Compound  Space group  Case  Method  Result
TlYMnSe3  Cmcm, No. 63  -  r²SCAN+rVV10  energy offset ΔE to the next same-spin valence band 0.15 eV
Mg14AlCrO16  Pmmm, No. 47  -  HSE06 hybrid DFT  maximum absolute local magnetic moment on Cr (atomic-sphere integration) 3.56 Bohr magnetons
C16H10BrFO  P-1, No. 2  -  r²SCAN+rVV10  CBM effective mass 18.00 m₀
KNF5  C2/m, No. 12  -  r²SCAN+rVV10 shifted to the HSE06 gap  index of refraction along a at a wavelength of 589 nm 1.32; refractive index n along [010] at λ = 589 nm 1.40; refractive index at 589 nm normal to the ab plane 1.63
V6MnRu  Amm2, No. 38  recoil-free γ-ray resonance absorption by ruthenium-99  r2SCAN meta-GGA  Ru Mössbauer isomer shift with respect to ruthenium metal 0.30 mm/s; Ru Mössbauer quadrupole coupling constant e²qQ -0.17 mm/s; EFG Vzz (Ru) -2.23 ×10²¹ V/m²; EFG asymmetry parameter η at the Ru site 0.18
HfNbCu2Sn4  P4mm, No. 99  -  r2SCAN meta-GGA  EFG Vzz (Hf) -6.21 ×10²¹ V/m²; EFG asymmetry parameter η at the Hf site 0.00; Hf quadrupolar coupling constant CQ (absolute value) 506 MHz; highest zero-field quadrupole resonance frequency of the Hf nuclei 108 MHz; EFG Vzz (Nb) -5.40 ×10²¹ V/m²; EFG asymmetry parameter η at the Nb site 0.00
Mn2Au3  C2/m, No. 12  -  r2SCAN meta-GGA  Mn 3d orbital occupancy per atom 5.5; Mn 3d-band center vs. EF (occupied states) -3.50 eV; Au 5d orbital occupancy per atom 9.7; Au 5d-band center vs. EF (occupied states) -4.96 eV
TiMnRuSb  F-43m, No. 216  -  r2SCAN meta-GGA  band gap Eg neglecting spin-orbit coupling (r2SCAN) 0.42 eV